First-principles data

Task: estimate the transition-state theory on HSE06-D3(BJ)//r2SCAN+rVV10 result for the reaction O-H* + AlCl3 → O-AlCl2* + HCl on amorphous SiO$_{2}$ film surface with an areal OH density of 4.1/nm² (1.45 nm² cell, gas at 10 Pa) (remark: r2SCAN+rVV10 missed its lab check on sticking probabilities; one patch of a glass that a learned potential made; the adsorbed and transition states count from slightly different forms of the surface; the slab has a lower form).
Answer: log10(r$_{net}$ / s⁻¹) per site at 150 °C, competing reactions neglected 3.6, log10(r$_{net}$ / s⁻¹) per site at 250 °C, competing reactions neglected 4.3, log10(r$_{net}$ / s⁻¹) per site at 350 °C, competing reactions neglected 4.3 and log10(r$_{net}$ / s⁻¹) per site at 450 °C, competing reactions neglected 4.2

Q: What does r²SCAN give for the antipolar Pbca phase of ZrO$_{2}$ with Pb substituted on 3.12% of the cation sites and 1.56% of the O sites vacant for charge compensation (stress-free, one quasi-random Zr31PbO63 cell) (remark: not checked against measurements)?
A: The shortest axis of the pseudocubic unit cell is 5.041 Å, the second-longest pseudocubic lattice parameter is 5.120 Å and the largest pseudocubic lattice parameter is 5.285 Å.

Q: What does binary-encounter-Bethe (BEB) theory on Hartree-Fock orbitals with an ωB97M-V threshold give for gaseous Y(SH)2 (name: bis(sulfanyl)yttrium) (remark: not checked against measurements; Hartree-Fock's electronic state may differ from DFT's)?
A: The σ$_{ion}$ (total, electron impact, 8 eV) is 0.575 Å², the σ$_{ion}$ (total, electron impact, 10 eV) is 1.18 Å², the σ$_{ion}$ (total, electron impact, 12 eV) is 2.56 Å², the σ$_{ion}$ (total, electron impact, 15 eV) is 4.87 Å², the σ$_{ion}$ (total, electron impact, 20 eV) is 8.10 Å² and the σ$_{ion}$ (total, electron impact, 30 eV) is 11.4 Å².

Q: What does PBE0-D3(BJ)//ωB97X-D3(BJ) give for gaseous VCl3I (name: trichloroiodovanadium) (remark: not checked against measurements; the double hybrid and the other functionals disagree)?
A: The vertical ionization energy is 9.06 eV.

Q: What does r2SCAN+rVV10 give for the band of the Si-F stretch of F bonded to Si (8 modes per cell) on F/Si(100)-(2×1) at 1 ML coverage (one F on each dimerized Si) (1.2 nm² cell) (remark: not checked against measurements; this method's intensities are noisy on Si and Ge, and weak ones by twofold or more)?
A: The absolute IR intensity A per cell (E-field perpendicular to the surface) is 280 km/mol.

Task: estimate the r²SCAN result for Mg substituting for Sc at the Σ5 (210)[001] symmetric tilt grain boundary in L12 Al3Sc (0.89 solute atoms per nm²).
Answer: closest Mg-Al approach 2.89 Å and segregation-induced normal expansion of the grain boundary, relative to the undecorated boundary 0.00 Å

Q: What does r2SCAN-D4//ωB97X-D3(BJ) give for the gas-phase dissociative electron attachment e⁻ + InMe(NEt2) → InMe + NEt2⁻ (remark: not checked against measurements)?
A: The thermochemical threshold at 0 K is 0.45 eV.

Task: estimate the r2SCAN-D4/SMD//B3LYP-D4 with no outer waters result for the formation of [Cu(C$_{3}$H$_{6}$NO$_{2}$)(H$_{2}$O)$_{4}$]⁺ from [Cu(H$_{2}$O)$_{6}$]²⁺ and C$_{3}$H$_{6}$NO$_{2}$⁻ with release of 2 H$_{2}$O in aqueous solution (ligand, in any protonation state: β-alaninate) (remark: the same calculation in ωB97M-V/SMD missed its lab check; the method's mean absolute error on like measurements is 8.8 log units).
Answer: lg K for complex formation at 25 °C 20.7

Q: What does optB88-vdW//rev-vdW-DF2 give for CCHO(ads) on Mo(111) (remark: the same calculation in rev-vdW-DF2 missed its lab check)?
A: The energy of formation from CH$_{4}$(g), H$_{2}$O(g) and H$_{2}$(g) is 1.01 eV.

Q: What does r²SCAN give for an O atom (bonded to 3 In; to 4 In without the defect; 2.84 Å from the defect) at an O vacancy holding one H (charge -1; as H on metal; the missing O was bonded to 3 In; nearest metals In at 1.8 Å, In at 1.9 Å, In at 2.2 Å, In at 3.5 Å and In at 3.5 Å) in In$_{2}$O$_{3}$ (amorphous) (remark: such values missed their lab check; a learned potential made the glass; it may ionize in a larger cell; metals trap two of the electrons, and in HSE06 such forms are almost never as stable as charge +1)?
A: The electric quadrupole coupling constant C_Q of the O-17 nucleus is 4.92 MHz and the η$_{Q}$ is 0.64.

Q: What does DD-RSH-CAM give for interstitial Fe in HfO2 (P42/nmc) (remark: a lower state may be missing; this method missed its lab check on levels)?
A: The E$_{ZPL}$ (electron capture, initial charge +3) is 3.71 eV, the relaxation energy for electron capture in charge state +3 is 1.52 eV, the average phonon energy for electron capture in charge state +3 is 66 meV, the lower-bound Huang-Rhys factor for capture of an electron by the defect with charge +3 is 23.2, the classical nonradiative multiphonon (NMP) barrier for electron capture in charge state +3 is 0.79 eV and the photoluminescence peak energy for radiative recombination of a conduction-band electron with the defect in charge state +3 is 2.19 eV.

Task: estimate the r²SCAN result for Sb substituting for Si at the coincidence interface of tetragonal WSi2(110) with Ti-terminated TiN(111) (one solute atom per 0.71 nm², matched at 4:9 surface cells, rotated by 0.2°, TiN strained by 1.2% and 0.4%) (remark: this method missed its lab check; an idealized interface, with no sites tried inside the TiN; the conductor would break within itself first).
Answer: solute-induced change in the work of separation per solute atom in the Rice-Wang model, solute on the WSi$_{2}$ side after fracture (negative = embrittling) -2.35 eV and areal change in work of separation caused by the solute (negative if embrittling), solute on the WSi$_{2}$ fracture surface -0.53 J/m^2